Computed values

Task: estimate the DFT-r2SCAN result for tetragonal Mg$_{2}$CuGaSe$_{4}$ [I-42m, no. 121] (ε_[110] = +1.6%, uniaxial).
Answer: E$_{strain}$ 1.230 meV atom⁻¹ and uniaxial stress σ (positive in tension) 1.012 GPa

Q: What does DFT-r2SCAN give for trigonal Mg$_{2}$Y$_{2}$LuIn [P-3m1, no. 164] (biaxial ε$_{∥}$ = +0.75%, (0001) plane)?
A: The electronic DOS in a window of about ±0.2 eV centered on the Fermi energy is 0.723 states/eV per atom, the E$_{strain}$ is 1.331 meV atom⁻¹ and the average of the two in-plane principal stresses (tension taken as positive) is 1.035 GPa.

Experiment gives unstrained ZnTiO3 (R-3) a band gap of 3.1 eV.
Task: estimate the DFT-HSE06 result for LiNbO3-type zinc metatitanate [R3c, no. 161] ([0001] axis strained by -4.5%, remaining dimensions unchanged).
Answer: calculated lowest direct bandgap 4.670 eV

Task: estimate the DFT-r2SCAN result for monoclinic ordered PdSeI$_{0.5}$Br$_{1.5}$ [Pm, no. 6] (keeping the Pd$_{2}$Te$_{2}$IBr$_{3}$ lattice).
Answer: calculated VBM–CBM gap 0.3 eV

As measured, Mg2GeO4 (spinel, Fd-3m) has an optical gap of 5.1 eV (film, spectroscopic ellipsometry).
Task: estimate the HLE16 result for orthorhombic magnesium orthogermanate [Imma, no. 74] (under 8 GPa).
Answer: calculated VBM–CBM gap 4.1 eV

Task: estimate the DFT-PBEsol result for rhombohedral ordered CdS$_{0.2}$Se$_{0.6}$Te$_{0.2}$ [R3m, no. 160].
Answer: elastic constant C$_{44}$ 12.94 GPa, Poisson's ratio from the Hill-averaged bulk and shear moduli 0.364, polycrystalline longitudinal elastic wave velocity v$_{l}$ 3.557 km s⁻¹, S-wave velocity of the polycrystalline material 1.643 km s⁻¹ and Θ$_{D}$ (elastic) 180.3 K

Task: estimate the BEEF-vdW result for tetragonal Ni$_{5}$GaAs [P4/mmm, no. 123].
Answer: calculated VBM–CBM gap 0.0 eV

Q: What does DFT-HSE06 give for tetragonal Ta$_{5}$Mo [P4/mmm, no. 123] (remark: without LO-TO splitting)?
A: The highest Γ-point phonon frequency is 210 cm^-1.